Simulation summary

r2SCAN+rVV10, averaged at 300 K run on Ca3Al2O6 in I4/mmm finished: average hole effective mass = 1.06 m₀
r2SCAN+rVV10, without spin-orbit coupling, averaged at 300 K, over all directions run on monoclinic Tl2Ge2Se5 in C2/c finished: average hole effective mass = 1.33 m₀
r2SCAN+rVV10, averaged at 300 K run on ZnGa2O4 spinel finished: average hole effective mass = 2.05 m₀
r2SCAN, averaged at 300 K, over all directions run on monoclinic InGa2AlO6 in C2/c finished: average hole effective mass = 2.29 m₀
r2SCAN+rVV10, without spin-orbit coupling, averaged at 300 K, over all directions run on double perovskite Sr2CuTeO6 finished: average hole effective mass = 1.64 m₀
r2SCAN+rVV10, averaged at 300 K run on gittinsite (CaZrSi2O7) finished: average hole effective mass = 3.73 m₀
r2SCAN, averaged at 300 K, over all directions run on Na2SnTeO6 in P21/c finished: average hole effective mass = 4.62 m₀
r2SCAN, averaged at 300 K, over all directions run on tetragonal Ba5Sb2O2 in P4/mmm finished: average hole effective mass = 0.36 m₀